Rb<sub>2</sub>Hg<sub>3</sub>Ti<sub>2</sub>S<sub>8</sub> (P-1) / PET-MAD-S 1.6 (machine-learned potential) (remark: without LO-TO splitting) / top optical phonon: 443 cm-1
In3Al4As4Bi3 (R3m) / SevenNet-0 (machine-learned potential) (remark: without LO-TO splitting) / top optical phonon: 320 cm-1
ZrCoZn5 (P4/mmm) / MACE-MPA-0 (machine-learned potential) (remark: without LO-TO splitting) / top optical phonon: 237 cm-1
Cd<sub>5</sub>Zn<sub>2</sub>S<sub>6</sub>Se (R3m) / Stillinger-Weber (force field) (remark: without LO-TO splitting) / top optical phonon: 441 cm-1
BaPbCl<sub>4</sub> (P4/mmm) / PET-MAD-S 1.6 (machine-learned potential) (remark: without LO-TO splitting) / top optical phonon: 204 cm-1
V<sub>2</sub>RhPt (P4/mmm) / HSE06 hybrid DFT (remark: without LO-TO splitting) / top optical phonon: 312 cm-1
PuCo<sub>2</sub> (Fd-3m) / PET-OMat-S (machine-learned potential) (remark: without LO-TO splitting) / top optical phonon: 315 cm-1
SnGe<sub>4</sub>Se<sub>2</sub>Te<sub>3</sub> (R3m) / PET-MAD-S 1.6 (machine-learned potential) (remark: doubtful: it relaxed to a cell whose proportions differ from the given one's by over 8%; without LO-TO splitting) / top optical phonon: 196 cm-1